DFT results

formula, case, functional, remark, result
a-HfO₂ with an OH site density of 6.7 sites/nm², "reaction O-H* + HfCpCl3 → O-HfCl3* + CpH (HfCpCl3 = trichloro(cyclopentadienyl)hafnium) at a full inhibitor layer of (dimethylamino)trimethylsilane (bound by SiMe3(NMe2) + H* → SiC3H9* + C2H7N; 2.5 per nm²), less one molecule per cell,, 1.19 nm² cell, gas at 10 Pa", transition-state theory on HSE06-D3(BJ)//r2SCAN+rVV10, not checked against measurements; one patch of a glass that a learned potential made; with estimated vibrations, log10(k/s⁻¹) from the adsorbed state at 250 °C 1.3
clean W(110) surface, "reaction [C3H7O]* + Hf(NMe2)4 → NMe2* + [C3H7O]Hf(NMe2)3 (Hf(NMe2)4 = tetrakis(dimethylamido)hafnium) at a full inhibitor layer of isopropanol (bound by iPrOH → C3H7O* + ½ H2; 4.0 per nm²), less one molecule per cell,, 1.48 nm² cell, gas at 10 Pa", transition-state theory on rev-vdW-DF2//r2SCAN+rVV10, "not checked against measurements; from a constrained structure, not a true saddle; with estimated vibrations", log10(k/s⁻¹) from the adsorbed state at 250 °C -4.9
amorphous Al2O3 with 7.2 OH per nm², "reaction aniline → NHPh* + H* (by N-H scission), 1.11 nm² cell, gas at 10 Pa", transition-state theory on ωB97M-V//r2SCAN+rVV10, r2SCAN+rVV10 missed its lab check on sticking probabilities; one patch of a glass that a learned potential made; other bonds change too; the slab has a lower form; with estimated vibrations, log10(k/s⁻¹) from the adsorbed state at 250 °C -0.4
bare Ru(0001), "reaction HfCp(NMe2)3 → Hf(C5H5)(NMe2)2* + NMe2* (HfCp(NMe2)3 = (cyclopentadienyl)tris(dimethylamido)hafnium) at a full inhibitor layer of hexafluoroacetylacetone (enol) (bound by Hhfac → C5HO2F6* + ½ H2; 2.5 per nm²), 1.57 nm² cell, gas at 10 Pa", transition-state theory on optB88-vdW//r2SCAN+rVV10, "not checked against measurements; from a constrained structure, not a true saddle; the inhibitors move aside, over an unknown barrier; with estimated vibrations", log10(k/s⁻¹) from the adsorbed state at 250 °C -16.9
a-Si₃N₄ surface bearing 4.3 NH₂ groups and 4.3 NH groups per nm², "reaction Mo(CO)6 → MoC6O6(NH2)* (in which the surface's Si-N bond parts, with what it took from the surface in brackets) at a full inhibitor layer of 1,2,4-triazole (bound by triazole + NH2* → C2H2N3* + NH3; 3.4 per nm²), less one molecule per cell,, 1.16 nm² cell, gas at 10 Pa", transition-state theory on rev-vdW-DF2//r2SCAN+rVV10, not checked against measurements; its edge-sharing tetrahedra may be unusually reactive; one patch of a glass that a learned potential made; the slab has a lower form; with estimated vibrations, log10(k/s⁻¹) from the adsorbed state at 250 °C -7.5
a-SiO₂ with an OH site density of 4.1 sites/nm², "reaction [C2H5O]* + MoOCl4 → Cl* + [C2H5O]MoOCl3 at a full inhibitor layer of ethanol (bound by EtOH + OH* → C2H5O* + H2O; 3.4 per nm²), less one molecule per cell,, 1.45 nm² cell, gas at 10 Pa", transition-state theory on optB88-vdW//r2SCAN+rVV10, not checked against measurements; one patch of a glass that a learned potential made; the slab has a lower form; with estimated vibrations, log10(k/s⁻¹) from the adsorbed state at 400 °C 2.5
clean Cu(111) surface, "reaction RuCpEt(CO)2 → C9H9O2Ru* + H* (by C-H scission; RuCpEt(CO)2 = dicarbonyl(cyclopentadienyl)(ethyl)ruthenium), 0.88 nm² cell, gas at 10 Pa", transition-state theory on rev-vdW-DF2//r2SCAN+rVV10, this method missed its lab check on sticking probabilities; a lower path may exist; with estimated vibrations, log10(k/s⁻¹) from the adsorbed state at 250 °C -1.9
"Cu₂O(100) with bridging OH at an areal density of 5.6/nm², standing in for copper's native oxide", "reaction Hf(NMe2)4 → Hf(NMe2)3* + NMe2* (Hf(NMe2)4 = tetrakis(dimethylamido)hafnium) at a full inhibitor layer of aniline (bound by aniline + OH* → C6H6N* + H2O; 4.2 per nm²), less one molecule per cell,, 1.43 nm² cell, gas at 10 Pa", transition-state theory on HSE06-D3(BJ)//r2SCAN+rVV10, "not checked against measurements; from a constrained structure, not a true saddle; the top may be a constrained point on the way into the layer; with estimated vibrations", log10(k/s⁻¹) from the adsorbed state at 250 °C -13.3
"model of the native oxide film on cobalt, wurtzite CoO(0001) with bridging OH at a surface density of 5.7 nm⁻²", "reaction HfCl4 → HfCl3* + Cl* at a full inhibitor layer of acetic acid (bound by AcOH + OH* → C2H3O2* + H2O; 5.7 per nm²), 1.40 nm² cell, gas at 10 Pa", transition-state theory on HSE06-D3(BJ)//r2SCAN+rVV10, not checked against measurements; an unconfirmed saddle; with estimated vibrations, log10(k/s⁻¹) from the adsorbed state at 250 °C 1.9
"hydroxylated monoclinic ZrO2(-111), with 4.5 bridging OH per nm²", "reaction [C4H8O]H* + Ru(EtCp)2 → [C4H8O]Ru(EtCp)* + EtCpH (Ru(EtCp)2 = bis(ethylcyclopentadienyl)ruthenium) at a full inhibitor layer of butanal (bound by butanal + H* → C4H9O*; 3.0 per nm²), less one molecule per cell,, 1.33 nm² cell, gas at 10 Pa", transition-state theory on HSE06-D3(BJ)//r2SCAN+rVV10, not checked against measurements; an unconfirmed saddle; with estimated vibrations, log10(k/s⁻¹) from the adsorbed state at 250 °C -17.0